DFT results

formula, space group, case, method, remark, result
NbPt2SSe5, "P3m1, trigonal", -, r2SCAN+rVV10, -, volume 21.6 Å³/atom
Al4PAsSb2, "R3m, rhombohedral", +3.6% [1-100]/[11-20] shear strain, optB88-vdW, -, energy relative to the unstrained cell 4.068 meV/atom; shear stress 1.389 GPa
Cu5NiSn2 intermetallic, "I4/mmm, tetragonal", -, vdW-DF2, -, density of states within about 0.4 eV of the Fermi level 0.463 states/eV per atom
BaSrNBr, "R3m, rhombohedral", -, DFT-PBEsol, doubtful, hole mass (harmonic mean over directions) 7.228 m_e